{"compound": "a-InGaZnO4 at a low density of 5.53 g/cm³", "system": "O atom (bonded to 2 In, 1 Ga and 1 Zn; 3.95 Å from the defect) at an O vacancy (charge 0; the missing O was bonded to 1 In, 1 Ga and 2 Zn; nearest metals In at 1.9 Å, Zn at 2.0 Å, Zn at 2.2 Å, Ga at 2.3 Å and Zn at 3.6 Å)", "method": "r2SCAN", "remark": "such values missed their lab check; a learned potential made the glass", "¹⁷O quadrupolar coupling constant C_Q [MHz]": 3.40, "EFG tensor asymmetry": 0.30}